Relaxed structures from a DFT study of these cases:
- bulk wurtzite Al0.67Sc0.33N; ordered alloy with zigzag chains of the rarer cation, stress-free
- bulk rock-salt TiN; stress-free
- a shorted capacitor of wurtzite Al0.67Sc0.33N (0001) between Ti-ended TiN(111) electrodes; 8 cation planes thick, ordered alloy with zigzag chains of the rarer cation, rock-salt TiN strained to fit the film, abrupt single-domain model

They can include metastable forms, forms that only their symmetry keeps from distorting, and reference structures, such as a clean host or a free molecule. Many lattices were held, and may come from another functional. Learned potentials proposed many of the starting structures, and made any amorphous part.

A periodic stack of film and electrode (32 Al, 71 N, 16 Sc and 32 Ti atoms), relaxed in r2SCAN+rVV10 with its third lattice vector free:
151
Lattice="5.6364 0 0 0 9.8101 0 0.1751 -4.8343 29.9679" pbc="T T T"
N 2.964 1.844 1.776
N 0.146 3.061 1.78
N 0.146 6.751 1.781
N 2.967 7.966 1.781
N 5.494 0.001 2.125
N 2.676 4.906 2.129
Sc 1.984 0 2.229
Sc 4.804 4.907 2.231
Al 4.706 1.694 2.457
Al 1.889 3.209 2.458
Al 1.889 6.601 2.461
Al 4.708 8.118 2.463
N 4.621 1.801 4.316
N 1.805 3.098 4.316
N 1.807 6.711 4.321
N 4.625 8.012 4.323
N 2.068 -0.002 4.448
N 4.889 4.908 4.456
Sc 5.616 0.003 4.748
Sc 2.791 4.903 4.739
Al 2.85 1.664 4.907
Al 0.033 3.234 4.903
Al 0.035 6.578 4.911
Al 2.851 8.145 4.911
N 2.92 1.767 6.782
N 0.103 3.123 6.774
N 0.108 6.69 6.79
N 2.924 8.039 6.789
N 2.69 4.903 6.939
N 5.522 0.002 6.964
Sc 1.961 -0.001 7.305
Sc 4.776 4.902 7.264
Al 4.703 1.68 7.365
Al 1.884 3.224 7.357
Al 1.893 6.579 7.359
Al 4.706 8.138 7.365
N 4.619 1.79 9.244
N 1.804 3.114 9.235
N 1.82 6.684 9.253
N 4.624 8.03 9.259
N 4.865 4.91 9.409
N 2.053 -0.019 9.509
Sc 2.78 4.89 9.742
Sc 5.576 0.016 9.758
Al 5.665 3.234 9.845
Al 5.669 6.578 9.824
Al 2.856 8.114 9.843
Al 2.849 1.693 9.861
N 2.902 1.803 11.732
N 0.094 3.146 11.715
N 0.107 6.716 11.692
N 5.487 0.031 11.89
N 2.688 4.929 11.88
Sc 1.958 0.038 12.243
Al 4.755 -1.656 12.336
Sc 4.775 4.918 12.277
Al 1.86 6.561 12.328
Al 4.686 1.722 12.359
Al 1.863 3.248 12.358
N 4.584 -1.762 14.166
N 4.62 1.829 14.213
N 1.8 3.162 14.214
N 1.789 6.765 14.163
N 2.053 0.044 14.32
N 4.869 4.941 14.375
Sc 5.582 0.04 14.752
Sc 2.764 4.952 14.766
Al 2.83 -1.631 14.857
Al 2.845 1.725 14.86
Al 5.665 3.261 14.877
Al 5.649 6.625 14.852
N 2.906 -1.743 16.718
N 2.905 1.836 16.729
N 5.726 3.155 16.744
N 5.729 6.758 16.712
N 5.454 0.047 16.793
N 2.629 4.959 16.805
Al 4.691 -1.603 17.379
Sc 1.906 0.049 17.367
Al 4.69 1.696 17.383
Al 1.878 3.299 17.381
Sc 4.731 4.957 17.352
Al 1.872 6.614 17.387
Ti 4.77 0.051 19.927
Ti 1.952 4.957 19.922
Ti 0.501 -2.413 19.96
Ti 3.329 -2.379 19.961
Ti 0.51 2.526 19.956
Ti 3.318 2.491 19.96
Ti 1.929 0.054 20.114
Ti 4.748 4.962 20.111
N 1.915 -1.594 21.191
N 4.741 -1.574 21.175
N 0.506 0.887 21.184
N 3.355 0.874 21.186
N 1.922 3.331 21.173
N 4.733 3.312 21.188
N 0.537 5.779 21.185
N 3.324 5.792 21.183
Ti 1.924 -3.215 22.421
Ti 4.743 -3.203 22.43
Ti 0.505 -0.759 22.427
Ti 3.341 -0.762 22.429
Ti 1.925 1.702 22.43
Ti 4.742 1.691 22.421
Ti 0.523 4.143 22.426
Ti 3.323 4.147 22.425
N 0.513 -2.394 23.72
N 3.33 -2.397 23.727
N 1.923 0.058 23.722
N 4.74 0.059 23.714
N 0.511 2.508 23.726
N 3.331 2.512 23.719
N 1.922 4.963 23.713
N 4.741 4.962 23.721
Ti 0.519 -4.034 25.015
Ti 1.915 -1.582 25.005
Ti 4.74 -1.57 25.015
Ti 0.503 0.864 25.015
Ti 3.337 0.871 25.015
Ti 1.922 3.335 25.015
Ti 4.733 3.323 25.004
Ti 3.321 5.769 25.015
N 4.73 -3.212 26.222
N 3.328 -0.73 26.24
N 1.912 1.693 26.223
N 0.51 4.174 26.24
N 1.937 -3.219 26.266
N 0.499 -0.772 26.258
N 4.756 1.686 26.267
N 3.317 4.133 26.258
Ti 0.505 -2.421 27.428
Ti 3.341 -2.332 27.431
Ti 1.907 0.063 27.423
Ti 3.323 2.484 27.428
Ti 0.523 2.573 27.431
Ti 4.725 4.968 27.422
Ti 4.749 0.058 27.501
Ti 1.931 4.963 27.501
N 4.721 -3.054 29.09
N 1.897 -1.714 29.067
N 1.903 1.851 29.092
N 4.716 3.191 29.067
N 4.968 0.071 29.754
N 2.15 4.973 29.752
Al 2.969 -3.17 29.89
Al 5.781 -1.599 29.896
Sc 2.896 0.071 29.914
Al 5.788 1.737 29.894
Al 2.964 3.304 29.897
Sc 5.714 4.976 29.912
